Formula  Symmetry  Case  Theory  Remark  Result
hydroxylated wurtzite ZnO(10-10) with 3.0 terminal OH, 3.0 bridging OH and 3.0 H2O per nm²  -  reaction O-H* + AlMe2(OiPr) → O-AlMe(OiPr)* + CH4 (first ligand exchange), 1.34 nm² slab cell  transition-state theory on HSE06-D3(BJ)//r2SCAN+rVV10  r2SCAN+rVV10 missed its lab check on barriers  log10(k/s⁻¹) from the adsorbed state at 100 °C 1.7; log10(k/s⁻¹) from the adsorbed state at 200 °C 4.0; log10(k/s⁻¹) from the adsorbed state at 300 °C 5.5; log10(k/s⁻¹) from the adsorbed state at 400 °C 6.6
Ti(N(CH3)2)2Cl2* on Si/Ti-terminated Ti5Si3(0001)  -  -  detailed balance with unit sticking on optB88-vdW//rev-vdW-DF2  the same calculation in rev-vdW-DF2 missed its lab check on binding energies  log10 of the desorption rate constant in s⁻¹ at 200 °C -14.9; log10 of the desorption rate constant in s⁻¹ at 300 °C -8.7; log10 of the desorption rate constant in s⁻¹ at 400 °C -4.4
ordered Hf0.5Zr0.5O2  Pc, No. 7  Ti-for-Hf substitution complexed with interstitial H, polar orthorhombic phase, Hf and Zr in alternate (001) planes, charge 0, spin 1/2, about C1 symmetry, nucleus: Zr with 7 O at 2.04 to 2.26 Å, 3.33 Å from the atom with the most spin  PBEsol on HSE06 geometries  hardly checked against measurements for such a metal; the isotropic part lacks core polarization  ⁹¹Zr dipolar hyperfine term T (A∥ = a_iso + 2T) -0.10 MHz
rearranged configuration of a-SiO2 with free surface OH after HCl adsorption at 4.1 molecules/nm²  -  lateral cell area of 1.45 nm²  HSE06//r2SCAN+rVV10  a rebuilt layer, which a real surface needn't reach; one patch of a glass that a learned potential made  change in vacuum level on surface modification, aligned to the potential in the slab interior 0.58 eV
hydroxylated cubic bixbyite In2O3(111) (3.4 bridging OH/nm²)  -  C atom (in C2H6GaO; bonded to 3 H and C) of the adsorbed product of the step O-GaEt2* + H2O → O-GaEt(OH)* + C2H6 (earlier: GaEt3 binds at O-H and loses Et as C2H6), surface concentration Γ = 0.56 nm⁻²  HSE06 ΔSCF on r2SCAN+rVV10 geometries  not checked against measurements; the product may have lower forms  C 1s XPS chemical shift vs. C bonded to 3 H and one C in gaseous TEGa -1.32 eV
metathesis reaction RuH2(O)F2 + SiH4 → RuH3(O)F + SiH3F in the gas phase  -  -  ωB97X-D3(BJ)  a species has a lower, rearranged form  ΔS_r(T = 298 K, P = 1 bar) 13.8 J/(mol K); zero-point energy correction to the reaction enthalpy 3.6 kJ mol⁻¹
free-standing slab model of the anatase (I41/amd) TiO2 (101) surface containing 6 cation layers  -  unpassivated slab, 2×1 in-plane supercell, 1 Ce in place of Ti per 39 Å², dopants in the second cation plane  LDA on r2SCAN+rVV10 geometries  the same calculation in r2SCAN+rVV10 missed its lab check  segregation energy per Ce atom from the film center, negative if favored -0.090 eV per Ce
reactant complex of the gas-phase ligand exchange Nb(N(CH3)2)5 + AlH(CH3)2 → NbH(N(CH3)2)4 + Al(N(CH3)2)(CH3)2  -  in the singlet electronic state  PW6B95-D3(BJ)//ωB97X-D3(BJ)  not checked against measurements  enthalpy relative to the separated reactants at 298 K -95.6 kJ mol⁻¹
amorphous InGaZnO4 with 6.9 OH per nm²  -  O atom (in C8H19N2OW; bonded to H and W; accepting an H bond from O) of the adsorbed product of the step O-W(NtBu)2(NMe2)* + H2O → O-W(NtBu)2(OH)* + HNMe2 (earlier: W(NtBu)2(NMe2)2 binds at O-H and loses NMe2 as HNMe2), coverage 0.86 per nm²  HSE06 ΔSCF on r2SCAN+rVV10 geometries  not checked against measurements; one small patch, and a learned potential made the glass; the surface is metastable, as it has a lower form; the product may have lower forms  O 1s core-level shift with respect to O bound to 2 H atoms in gaseous H2O -3.29 eV
amorphous In-Zn oxide (In:Zn = 2:1)  -  O atom (bonded to 4 In at 2.11 to 2.24 Å) (the higher in coupling of 2 such), defect-free, quenched sample 7  r2SCAN meta-GGA  such values missed their lab check; a learned potential made the glass  C_Q (e²qQ/h) of ¹⁷O 3.45 MHz; quadrupolar asymmetry 0.26
Zn at the Σ9 (114)[1-10] symmetric tilt grain boundary in bcc W  -  number of solute atoms per unit GB area = 1.17 nm⁻²  DFT (PBEsol)  the same calculation in r2SCAN missed its lab check  lowest segregation energy E_seg,min with respect to the most stable solute site in bulk W (negative if bound) -0.86 eV
a single Cl adatom on bare MgO(100)  -  -  rev-vdW-DF2  the same calculation in r2SCAN+rVV10 missed its lab check on barriers  hopping barrier along the easiest diffusion direction 0.202 eV
heavily tellurium-doped GaAlAs2 (P-4m2) with 6.25% arsenic-site substitution (1.4×10²¹ cm⁻³)  -  ordered alloy, periodic dopants in charge state q = 0, undoped lattice parameters from r2SCAN, w/o SOC  r2SCAN meta-GGA  the same calculation in HSE06 missed its lab check; the sampled k-points may miss some valleys  height of the Fermi level above the valence band top 2.017 eV; blue shift of the absorption edge 0.521 eV; electron optical effective mass 0.370 m₀; Drude plasma frequency 2.26 eV
monoclinic HfO2  P21/c  N on O's site next to Sn on Hf's site, charge 0, spin 1/2, on the O site with 3 Hf at a mean 2.08 Å, about C1 symmetry, nucleus: O with 3 Hf at 2.03 to 2.14 Å, 2.87 Å from the atom with the most spin  HSE06 hybrid DFT  this charge is never the stable one  oxygen-17 hyperfine interaction tensor eigenvalue closest to zero -2.42 MHz; intermediate-magnitude principal value of the ¹⁷O hyperfine tensor -2.67 MHz; largest-magnitude principal value of the ¹⁷O hyperfine tensor -15.8 MHz; core correction A_1c to the ¹⁷O Fermi-contact hyperfine coupling 3.52 MHz
4H-SiC  P63mc, No. 186  Ba-for-C substitution, 4H, C(h) site, charge state +2, 2 unpaired electrons, free-carrier scattering neglected, defect concentration 1×10²⁰ cm⁻³, directionally averaged  PBEsol (partly with r2SCAN force constants) + T-matrix and Boltzmann transport  the same calculation in r2SCAN missed its lab check on dopants that give free carriers; the defect's scattering is probably a little low; leaves out scattering by the defect's spin or reorientation; from a small supercell, whose images affect the defect strongly; sensitive to a small gap between the defect's levels  lattice thermal conductivity at room temperature with a boundary scattering length of 20 nm 21.9 W/(m·K); lattice thermal conductivity at room temperature with a boundary scattering length of 100 nm 44.1 W/(m·K); lattice thermal conductivity at room temperature with a boundary scattering length of 1000 nm 70.5 W/(m·K)
reaction 1/2 [ScI3]2(g) + 5/2 SiH4(g) → ScSi(s) + 3/2 SiI2(g) + 5 H2(g)  -  -  ωB97M-V with measured sublimation enthalpies and rev-vdW-DF2's formation energy of the solid  this method missed its lab check  reaction enthalpy ΔH at T = 298 K 2.96 eV
a-InGaZnO (In:Ga:Zn = 1:3:6)  -  Zn atom (bonded to 3 O and 1 H; to 4 O without the defect; 1.58 Å from the defect) at an O vacancy holding one H (charge -1; as H on metal; the missing O was bonded to 4 Zn; nearest metals Zn at 1.6 Å, Zn at 1.8 Å, Zn at 1.8 Å, Zn at 2.3 Å and Zn at 3.1 Å)  r2SCAN meta-GGA  such values missed their lab check; a learned potential made the glass; metals trap two of the electrons, and in HSE06 such forms are almost never as stable as charge +1; the sign means little, as η is near 1  ⁶⁷Zn NMR quadrupolar coupling parameter C_Q -9.3 MHz; quadrupolar asymmetry 1
the reaction CH3OH* → CH2OH* + H* on Mo(321) precovered with 1.2 C6H6 per nm²  -  1.67 nm² cell  rev-vdW-DF2  -  length of the breaking C-H bond in the transition state 1.47 Å; ν_imag of the transition state (magnitude, slab frozen) 1014 cm⁻¹; net adsorbate charge at the transition state from Bader analysis -0.39 e; zero-point energy contribution to the forward activation barrier -0.17 eV
ordered In0.25Al0.75As  P-43m, No. 215  Hf-for-In substitution, atomically ordered alloy  DD-RSH-CAM  -  Hf–As nearest-neighbour bond length for charge +1 2.59 Å; hafnium displacement from the lattice site in the +1 charge state 0.02 Å
amorphous gallium-zinc oxide (5:1 Ga:Zn)  -  O atom (of a hydroxyl; neighbours Ga at 1.87 Å (which has 4 O), Ga at 2.19 Å (5 O); H at 0.972 Å; 0.97 Å from the defect) at interstitial H (charge +1; as a hydroxyl; nearest metals Ga at 2.3 Å, Ga at 2.8 Å, Ga at 2.9 Å, Zn at 2.9 Å and Ga at 3.1 Å), convolved with a 1 eV broadening function, energies calibrated on the observed peak of ZnO  LAK with a full core hole on r2SCAN geometries  such values missed their lab check; a learned potential made the glass  oxygen K-edge XAS onset (0.25 Mb cross-section threshold) 533.59 eV; spectral centroid E_c of the oxygen K-edge absorption in the range 528 to 548 eV 539.09 eV; O K-edge XANES peak energy (peak 1 of 2) 536.3 eV; O K-edge NEXAFS peak energy (2nd peak out of 2) 539.3 eV
amorphous In-Ga-Zn oxide (In:Ga:Zn = 2:3:1)  -  In atom (bonded to 6 O; 3.41 Å from the defect) at an O vacancy holding two H (charge 0; as two H on metals; the missing O was bonded to 2 In and 2 Ga; nearest metals Ga at 2.2 Å, In at 2.3 Å, In at 2.4 Å, Ga at 2.5 Å and In at 3.4 Å)  r2SCAN meta-GGA  such values missed their lab check, which had only other elements; a learned potential made the glass  C_Q(¹¹⁵In) -188 MHz; quadrupolar asymmetry 0.83
amorphous gallium-zinc oxide (2:1 Ga:Zn)  -  O atom (neighbours Ga at 1.83 Å (which has 4 O), Zn at 1.89 Å (3 O), Zn at 2.06 Å (4 O); 3.32 Å from the defect) at an O vacancy (charge 0; the missing O was bonded to 2 Ga and 1 Zn; nearest metals Ga at 1.2 Å, Ga at 1.5 Å, Zn at 2.7 Å, Ga at 3.5 Å and Zn at 3.6 Å), convolved with a 1 eV broadening function, energies calibrated on the observed peak of ZnO  r2SCAN with a full core hole  such values missed their lab check; a learned potential made the glass; includes a lasting rearrangement of the glass  oxygen K-edge XAS onset (0.25 Mb cross-section threshold) 532.12 eV; spectral centroid E_c of the oxygen K-edge absorption in the range 528 to 548 eV 538.53 eV; O K-edge XANES peak energy (peak 1 of 3) 533.6 eV; O K-edge NEXAFS peak energy (2nd peak out of 3) 537.9 eV; O K-edge absorption peak energy (3rd of 3 peaks) 542.9 eV
amorphous In-Ga oxide (In:Ga = 2:1)  -  O atom (neighbours In at 2.16 Å (which has 5 O), In at 2.18 Å (4 O), In at 2.27 Å (5 O), In at 2.30 Å (6 O); 2.48 Å from the defect) at an O vacancy holding one H (charge +1; as H on metal; the missing O was bonded to 2 In and 1 Ga; nearest metals In at 1.9 Å, Ga at 2.0 Å, In at 2.5 Å, In at 3.4 Å and In at 3.4 Å)  LAK on r2SCAN geometries  such values missed their lab check; a learned potential made the glass  C_Q (e²qQ/h) of ¹⁷O -1.84 MHz; quadrupolar asymmetry 0.56
outward F diffusion at NiAl(100) (Al-terminated)  -  1.5 F atoms/nm², from the lowest-energy site at a depth of 2.15–4.3 Å to the lowest-energy site within 2.15 Å below the surface  BEEF-vdW + harmonic transition-state theory on rescaled rev-vdW-DF2 geometries and vibrations  not checked against measurements  rate constant at 200 °C expressed as log₁₀(k/s⁻¹) 11.5; rate constant at 300 °C expressed as log₁₀(k/s⁻¹) 11.7; rate constant at 400 °C expressed as log₁₀(k/s⁻¹) 11.9